Computed values

compound  system  theory  remark  log10 of the net rate per site in s⁻¹, ignoring competing reactions (150 °C)  log10 of the net rate per site in s⁻¹, ignoring competing reactions (250 °C)  log10 of the net rate per site in s⁻¹, ignoring competing reactions (350 °C)
amorphous SiO$_{2}$ with 4.1 OH/nm²  reaction Mo(CO)6 → Mo(CO)5* + CO at a full inhibitor layer of (dimethylamino)trimethylsilane (bound by SiMe3(NMe2) + H* → SiC3H9* + C2H7N; 2.8 per nm²), 1.45 nm² cell, gas at 10 Pa  transition-state theory on HSE06-D3(BJ)//r2SCAN+rVV10  not checked against measurements; one patch of a glass that a learned potential made; the slab has a lower form; with estimated vibrations  -20.2  -16.4  -13.9